Formula & Space group & System & Functional & Result \\
\hline
Ca16Zr6TiSn9N32 & C2/m & carriers: electrons & HSE06 with spin-orbit coupling where it matters, at 300 K & density-of-states mass of the electrons in HSE06 1.07 mₑ \\
MnAlSi & I4mm & - & HSE06 with spin-orbit coupling where it matters, at 300 K & density-of-states mass of the electrons in HSE06 2.02 mₑ \\
InN & - & - & HSE06 with spin-orbit coupling where it matters, at 300 K & density-of-states mass of the electrons in HSE06 0.07 mₑ \\
Ba3Mg2Cd4As6 & I4/mmm & carriers: both & HSE06 with spin-orbit coupling where it matters, at 300 K & density-of-states mass of the electrons in HSE06 0.48 mₑ; density-of-states mass of the holes in HSE06 1.89 mₑ \\
ZnGaPS & R3m & - & HSE06 with spin-orbit coupling where it matters, at 300 K & density-of-states mass of the electrons in HSE06 0.78 mₑ \\
BeTe & F-43m & - & HSE06 with spin-orbit coupling where it matters, at 300 K & density-of-states mass of the electrons in HSE06 1.01 mₑ \\
BeGaNS & P3m1 & - & HSE06 with spin-orbit coupling where it matters, at 300 K & density-of-states mass of the electrons in HSE06 0.42 mₑ \\
Ba2Mg3CdAs4 & P-4m2 & carriers: both & HSE06 with spin-orbit coupling where it matters, at 300 K & density-of-states mass of the electrons in HSE06 0.58 mₑ; density-of-states mass of the holes in HSE06 1.97 mₑ \\
GaSiTe & R-3m & - & HSE06 with spin-orbit coupling where it matters, at 300 K & density-of-states mass of the electrons in HSE06 1.58 mₑ \\
HgGa2Si4Se2 & P63/mmc & carriers: electrons & HSE06 with spin-orbit coupling where it matters, at 300 K & density-of-states mass of the electrons in HSE06 1.43 mₑ \\
Li2SiP2 & Fdd2 & carriers: both & HSE06 with spin-orbit coupling where it matters, at 300 K & density-of-states mass of the electrons in HSE06 0.44 mₑ; density-of-states mass of the holes in HSE06 0.74 mₑ \\
GaSiSe & R-3m & - & HSE06 with spin-orbit coupling where it matters, at 300 K & density-of-states mass of the electrons in HSE06 0.16 mₑ \\
ScTeI & Pmmn & - & HSE06 with spin-orbit coupling where it matters, at 300 K & density-of-states mass of the electrons in HSE06 1.96 mₑ \\
LuCuZn2Te4 & R3m & - & HSE06 with spin-orbit coupling where it matters, at 300 K & density-of-states mass of the electrons in HSE06 0.81 mₑ \\
Sr2PdO3 & Immm & - & HSE06 with spin-orbit coupling where it matters, at 300 K & density-of-states mass of the electrons in HSE06 2.11 mₑ \\
AlB4P4N & R3m & - & HSE06 with spin-orbit coupling where it matters, at 300 K & density-of-states mass of the electrons in HSE06 1.71 mₑ \\
ZnInGaO4 & Imma & carriers: electrons & HSE06 with spin-orbit coupling where it matters, at 300 K & density-of-states mass of the electrons in HSE06 0.25 mₑ \\
LiLuZn2Te4 & R3m & - & HSE06 with spin-orbit coupling where it matters, at 300 K & density-of-states mass of the electrons in HSE06 1.56 mₑ \\
Si6As8Se3 & P31m & carriers: electrons & HSE06 with spin-orbit coupling where it matters, at 300 K & density-of-states mass of the electrons in HSE06 1.80 mₑ \\
Zn3SiAs2Se2 & P-4m2 & - & HSE06 with spin-orbit coupling where it matters, at 300 K & density-of-states mass of the electrons in HSE06 0.15 mₑ \\
InGeSe & R-3m & - & HSE06 with spin-orbit coupling where it matters, at 300 K & density-of-states mass of the electrons in HSE06 0.08 mₑ \\
Li2TiS3 & C2/m & - & HSE06 with spin-orbit coupling where it matters, at 300 K & density-of-states mass of the electrons in HSE06 1.52 mₑ \\
ordered MgSe0.75S0.25 & P63/mmc & - & HSE06 with spin-orbit coupling where it matters, at 300 K & density-of-states mass of the electrons in HSE06 0.42 mₑ \\
HgGa2Si6Se2 & P-3m1 & - & HSE06 with spin-orbit coupling where it matters, at 300 K & density-of-states mass of the electrons in HSE06 1.86 mₑ \\